DFT results

clean Al(111), surface Al atom (bonded to 9 Al, and to Cu of the adsorbate; 0.1 Å below the adsorbate-free surface's top heavy atom; one of 3 alike) beside the adsorbed product of the step Cu(acac)2 → Cu(acac)* + acac*, coverage 0.91 per nm² by PBEsol ΔSCF on r2SCAN+rVV10 geometries (remark: its lab check passed, but had no case like this; the product may have lower forms) -> core-level Al 2p3/2 binding energy (from the Fermi level, calibrated to one measured line) 72.49 eV, core-level Al 2p3/2 binding-energy shift (relative to the substrate's own line) -0.15 eV